Q: What does DFT-LDA give for Sn replacing Cu in CaCuO$_{2}$ in No. 123 (x_Sn = 25%)?
A: The density of states within about 0.4 eV of the Fermi energy is 0.206 states/eV per atom.

Q: What does MACE-MPA-0 (machine-learned potential) give for Ta6CrGa in Pm-3?
A: The Poisson's ratio (Voigt–Reuss–Hill average) is 0.300, the longitudinal wave speed c$_{L}$ in a polycrystal is 3.912 km s⁻¹, the S-wave velocity of the polycrystalline material is 2.093 km s⁻¹ and the elastic Debye temperature θ$_{D}$ is 271.2 K.

Task: estimate the DFT (PBEsol) result for Pd$_{3}$Pt$_{3}$NiSn in No. 38.
Answer: formation enthalpy -0.2 eV atom⁻¹

Q: What does r2SCAN+rVV10 give for the (100) Na$_{2}$TlPS$_{4}$ surface in No. 121 (d$_{slab}$ = 10.6 Å)?
A: The calculated band gap is 2.7 eV.

Task: estimate the hybrid DFT (HSE06) result for Ba$_{2}$SrIn$_{3}$Sn$_{3}$H$_{3}$ in No. 146.
Answer: formation enthalpy -0.5 eV atom⁻¹

Q: What does DFT-LDA give for HfZrV4 in F-43m?
A: The density of states within about 0.4 eV of the Fermi energy is 1.957 states/eV per atom.

Task: estimate the MACE-MPA-0 (machine-learned potential) result for Ca$_{4}$Zn$_{2}$Cd$_{2}$AsP$_{3}$ in No. 6.
Answer: S-wave velocity of the polycrystalline material 2.393 km s⁻¹ and elastic Debye temperature θ$_{D}$ 277.1 K

Task: estimate the DFT (r2SCAN) result for Hf$_{3}$ZrPd$_{4}$Cu$_{4}$In$_{4}$ in No. 215.
Answer: cell volume per atom 17 A^3/atom

Task: estimate the WC result for Pd replacing Pt in BaMgPt$_{2}$Al in No. 119 (1 in every 10 substituted) (remark: doubtful: it includes the strain energy of another functional's geometry).
Answer: substitutional energy 0.5 eV

Q: What does PET-MAD-S 1.6+D3(BJ) (machine-learned potential) give for Sr substituting for Ca in Ca2Bi2Se5 in P-3m1 (1 in 8)?
A: The substitutional energy is 0.0 eV.

Q: What does HSEsol give for Mg replacing Si in Hf$_{2}$Si in No. 140 (1 in every 8 substituted)?
A: The density of states within about 0.4 eV of the Fermi energy is 0.393 states/eV per atom.

Q: What does DFT (r2SCAN) give for NiSb$_{7}$Te$_{6}$ in No. 1 (middle pair)?
A: The calculated E$_{LUMO}$ − E$_{HOMO}$ is 0.000 eV.